Simulation summary

formula  symmetry  method  remark  result
Rh5Ge2Si  Pbam  r²SCAN  -  V/N 13.8 Å³/atom
(1-10)-oriented Cu2HgSnTe2S2 surface  P1  r²SCAN+rVV10  may be polar  surface energy 0.50 J m-2